Simulation summary

La4YTe5 (space group I4/mmm) / r²SCAN+rVV10 / ⟨V_Bader⟩(La): 24.6 Å^3 / ⟨V_Bader⟩(Y): 18.3 Å^3 / ⟨V_Bader⟩(Te): 42.2 Å^3
La3NiGe2 (space group Pnma) / r2SCAN / ⟨V_Bader⟩(La): 25.5 Å^3 / ⟨V_Bader⟩(Ni): 19.0 Å^3 / ⟨V_Bader⟩(Ge): 31.2 Å^3
RbSn2Br5 (space group I4/mcm) / r²SCAN+rVV10 / ⟨V_Bader⟩(Rb): 27.3 Å^3 / ⟨V_Bader⟩(Sn): 23.4 Å^3 / ⟨V_Bader⟩(Br): 36.2 Å^3
Nd3MnBi5 (space group P63/mcm) / r²SCAN+rVV10 / ⟨V_Bader⟩(Nd): 22.1 Å^3 / ⟨V_Bader⟩(Mn): 15.0 Å^3 / ⟨V_Bader⟩(Bi): 35.3 Å^3
YInBi (space group I4/mmm) / r²SCAN+rVV10 / ⟨V_Bader⟩(Y): 17.7 Å^3 / ⟨V_Bader⟩(In): 26.0 Å^3 / ⟨V_Bader⟩(Bi): 40.6 Å^3
(PCl6)(P5N4Cl12) (space group P21/m) / r²SCAN+rVV10 / ⟨V_Bader⟩(P): 5.3 Å^3 / ⟨V_Bader⟩(N): 18.6 Å^3 / ⟨V_Bader⟩(Cl): 30.7 Å^3
Sc2WB6 (space group P6/mmm) / r2SCAN / ⟨V_Bader⟩(Sc): 8.8 Å^3 / ⟨V_Bader⟩(W): 13.4 Å^3 / ⟨V_Bader⟩(B): 8.8 Å^3
SrPdAl4 (space group Cmcm) / r2SCAN / ⟨V_Bader⟩(Sr): 18.0 Å^3 / ⟨V_Bader⟩(Pd): 32.8 Å^3 / ⟨V_Bader⟩(Al): 17.0 Å^3